DFT results

HSE06 ΔSCF on r2SCAN+rVV10 geometries run on hydroxylated monoclinic ZrO2(-111), with 4.5 bridging OH per nm², surface Zr atom (bonded to 6 O, and to C of the adsorbate; 1.6 Å below the adsorbate-free surface's top heavy atom) beside the adsorbed product of the step OH* + aniline → NHPh* + H2O, coverage 0.75 per nm² (remark: its lab check passed, but had no case like this; the product may have lower forms; less sure for a transition metal in a compound) finished: core-level Zr 3d5/2 binding-energy shift (relative to the substrate's own line) = -0.36 eV